compound, symmetry, case, method, remark, result
antipolar orthorhombic (Pbca) Hf0.5Zr0.5O2 with Y on 6.25% of the cation sites and compensating vacancies on 1.56% of the O sites, -, "clamped to the polar phase's (001) plane at -1% biaxial strain, in its own lowest orientation, one quasi-random Hf15Zr15Y2O63 cell", HSE06 on r²SCAN+rVV10 geometries, not checked against measurements, energy relative to the polar Pca21 film -12.6 meV per formula unit
dissociation of adsorbed Ni(CH2CHCH2) into adsorbed Ni(CH2CHCH) and H on Al/Ni-terminated NiAl(110) with 12.8 preadsorbed Al atoms per nm², -, 0.94 nm² of surface per periodic cell, harmonic transition-state theory on optB88-vdW//rev-vdW-DF2, "the same calculation in rev-vdW-DF2 missed its lab check on clean surfaces' barriers; the barrier may be too high, as the path starts above the reactants' lowest state; the surface itself rearranges; the barrier may be too low, as DFT didn't follow the whole path", "log10 of the forward rate constant in s⁻¹ (200 °C) -7.5; log10 of the forward rate constant in s⁻¹ (300 °C) -4.1; log10 of the forward rate constant in s⁻¹ (400 °C) -1.7; log10 of the backward rate constant in s⁻¹ (300 °C, per site at unit coverages) 2.4"
clean tungsten (110) surface, -, "pentakis(dimethylamido)tantalum adsorbed on a full inhibitor layer of bis(dimethylamino)dimethylsilane (bound by SiMe2(NMe2)2 → SiC4H12N* + C2H6N*; 1.3 per nm²), lateral cell area 1.48 nm², under 10 Pa of gas", transition-state theory on optB88-vdW//r²SCAN+rVV10, not checked against measurements; with estimated vibrations, "log10 of the equilibrium fractional coverage by the intact molecule, ignoring reactions (250 °C) -7.9"
gas-phase dissociation AsH2(SMe)⁺ → AsH(SMe) + H⁺, -, -, ωB97M-V//ωB97X-D3(BJ), not checked against measurements, dissociation energy at 0 K 7.68 eV
non-crystalline In-Ga oxide of metal composition In:Ga = 1:1, -, "14 O atoms (those within 4 Å of the defect) at interstitial H (charge -1; as H on metal; nearest metals In at 1.9 Å, In at 2.3 Å, In at 2.7 Å, In at 3.2 Å and Ga at 3.4 Å)", DFT-r2SCAN, "not checked against measurements; a learned potential made the glass; usually not the lowest form at this charge; without the cell's charged background, about 0.2 eV higher per unit of positive charge", mean initial-state O 1s binding-energy shift (relative to the same atoms without the defect) -0.10 eV
Hg3NbF6, P-31m, r2SCAN structure, DFT-PBEsol, "without dispersion, so weakly bound layers or chains may lie too far apart", mean Fermi velocity 15.7 ×10⁵ m/s
gas-phase reaction CH3CH(CH3)CH2CH(CH3)CH3 → CH3CH(CH2)CH3 + CH3CHCH3, -, -, CCSD(T)//PBE0-D3(BJ), -, reaction enthalpy at 298 K 363.1 kJ/mol
reaction SiN(C(CH3)(NCH3))(CH3)* → Me-amd* + Si* on Si-terminated CoSi2(111), -, "Me-amd: N,N'-dimethylacetamidinate", rev-vdW-DF2, not checked against measurements, reaction energy (each species adsorbed separately) 0.47 eV